Task: estimate the DFT-r2SCAN result for an O atom (bonded to 1 Ga and 3 Zn; 2.73 Å from the defect) at an O vacancy (charge 0; the missing O was bonded to 1 In, 1 Ga and 1 Zn; nearest metals In at 1.4 Å, Ga at 1.6 Å, Zn at 2.3 Å, Zn at 2.8 Å and Zn at 3.0 Å) in InGaZnO4 in the amorphous state (remark: such values missed their lab check; a learned potential made the glass; the sign means little, as η is near 1).
Answer: quadrupole coupling C_Q of ¹⁷O -2.41 MHz and field-gradient asymmetry η 0.95

Q: What does LAK on r2SCAN geometries give for an O atom (bonded to 2 In and 1 Ga at 1.84 to 2.17 Å) in In-Ga-Zn oxide (amorphous, 2:1:1 metal atomic ratio) (pristine, quenched model 1) (remark: such values missed their lab check; a learned potential made the glass)?
A: The quadrupole coupling C_Q of ¹⁷O is 5.58 MHz.

Task: estimate the DFT-r2SCAN result for an O atom (bonded to 1 In, 1 Ga and 2 Zn; 2.87 Å from the defect) at an O vacancy holding one H (charge -1; as H on metal; the missing O was bonded to 3 In; nearest metals In at 1.7 Å, In at 2.1 Å, In at 2.3 Å, Ga at 3.0 Å and Zn at 3.1 Å) in amorphous In-Ga-Zn oxide (In:Ga:Zn = 4:2:3) (remark: such values missed their lab check; a learned potential made the glass; it may ionize in a larger cell; metals trap two of the electrons, and in HSE06 such forms are almost never as stable as charge +1).
Answer: quadrupole coupling C_Q of ¹⁷O 1.96 MHz and field-gradient asymmetry η 0.33

Q: What does DFT-r2SCAN give for an O atom (bonded to 1 In and 3 Zn at 1.99 to 2.19 Å) in amorphous In-Zn oxide (In:Zn = 1:3) (defect-free, quenched sample 4) (remark: such values missed their lab check; a learned potential made the glass)?
A: The quadrupole coupling C_Q of ¹⁷O is 4.27 MHz and the field-gradient asymmetry η is 0.58.

Q: What does DFT-r2SCAN give for an O atom (of a hydroxyl; neighbours In at 2.18 Å (which has 6 O), In at 2.18 Å (5 O), In at 2.57 Å (6 O); H at 0.970 Å; 0.97 Å from the defect) at interstitial H (charge +1; as a hydroxyl; nearest metals In at 2.6 Å, In at 2.6 Å, In at 2.8 Å, In at 2.8 Å and In at 3.5 Å) in In2O3 in the amorphous state (remark: such values missed their lab check; a learned potential made the glass)?
A: The quadrupole coupling C_Q of ¹⁷O is -5.94 MHz and the field-gradient asymmetry η is 0.74.

Q: What does DFT-r2SCAN give for an O atom (bonded to 4 In at 2.16 to 2.22 Å) in In-Ga-Zn oxide (amorphous, 10:1:1 metal atomic ratio) (pristine, quenched model 4) (remark: such values missed their lab check; a learned potential made the glass)?
A: The quadrupole coupling C_Q of ¹⁷O is 2.38 MHz and the field-gradient asymmetry η is 0.60.

Q: What does DFT-r2SCAN give for an O atom (bonded to 1 In and 3 Zn; 3.40 Å from the defect) at an O vacancy holding one H (charge +1; as H on metal; the missing O was bonded to 1 In, 1 Ga and 2 Zn; nearest metals Ga at 1.9 Å, Zn at 2.0 Å, Zn at 2.4 Å, In at 2.8 Å and Zn at 3.6 Å) in In-Ga-Zn oxide (amorphous, 1:3:6 metal atomic ratio) (remark: such values missed their lab check; a learned potential made the glass)?
A: The quadrupole coupling C_Q of ¹⁷O is 3.71 MHz and the field-gradient asymmetry η is 0.77.

Q: What does LAK on r2SCAN geometries give for an O atom (bonded to 3 In; 3.21 Å from the defect) at interstitial H (charge -1; as H on metal; nearest metals In at 1.7 Å, In at 2.1 Å, In at 3.1 Å, In at 3.5 Å and Ga at 4.0 Å) in In-Ga-Zn oxide (amorphous, 3:1:1 metal atomic ratio) (remark: such values missed their lab check; a learned potential made the glass; usually not the lowest form at this charge; includes a lasting rearrangement of the glass)?
A: The quadrupole coupling C_Q of ¹⁷O is 4.78 MHz.

Task: estimate the LAK on r2SCAN geometries result for an O atom (bonded to 2 Ga; to 4 Ga without the defect; 1.98 Å from the defect) at an O vacancy (charge +2; the missing O was bonded to 4 Ga; nearest metals Ga at 1.9 Å, Ga at 2.1 Å, Ga at 2.4 Å, Ga at 2.6 Å and Ga at 3.1 Å) in Ga2O3 in the amorphous state (remark: such values missed their lab check; a learned potential made the glass).
Answer: quadrupole coupling C_Q of ¹⁷O 4.67 MHz

Q: What does LAK on r2SCAN geometries give for an O atom (bonded to 1 In, 1 Ga and 2 Zn; 3.24 Å from the defect) at an O vacancy holding one H (charge +1; as H on metal; the missing O was bonded to 1 Ga and 2 Zn; nearest metals Ga at 1.8 Å, Zn at 2.0 Å, Zn at 2.5 Å, Zn at 3.5 Å and Zn at 3.7 Å) in In-Ga-Zn oxide (amorphous, 1:1:2 metal atomic ratio) (remark: such values missed their lab check; a learned potential made the glass)?
A: The quadrupole coupling C_Q of ¹⁷O is 3.50 MHz.

Q: What does LAK on r2SCAN geometries give for an O atom (bonded to 1 In and 2 Ga; 3.11 Å from the defect) at an O vacancy holding one H (charge -1; as H on metal; the missing O was bonded to 1 In and 3 Ga; nearest metals In at 2.0 Å, Ga at 2.1 Å, Ga at 2.2 Å, Ga at 2.4 Å and Ga at 3.2 Å) in amorphous ternary oxide containing indium and gallium in a mole ratio of 1 to 2 (remark: such values missed their lab check; a learned potential made the glass; metals trap two of the electrons, and in HSE06 such forms are almost never as stable as charge +1)?
A: The quadrupole coupling C_Q of ¹⁷O is 4.24 MHz.